Computed values

The metal atom (of those within 4 Å) whose 1s level changes most at an O vacancy (charge +2) in low-density amorphous InGaZnO4 (5.24 g/cm³) was studied in HSE06 ΔSCF on r2SCAN geometries (remark: not checked against measurements; a learned potential made the glass; without the cell's charged background, about 0.2 eV higher per unit of positive charge; some sites aren't minima in HSE06; some sites include a lasting rearrangement of the glass), where its site-averaged In 3d CLS (5 In sites, site BE minus mean In BE in the defect-free film) equals 0.73 eV, its lowest shift in In 3d core-electron binding energy (ΔCEBE) among 5 indium sites, measured from the indium mean in the defect-free film equals 0.36 eV and its ΔBE(In 3d) relative to the In mean in the defect-free film (max of 5 In sites) equals 1.33 eV.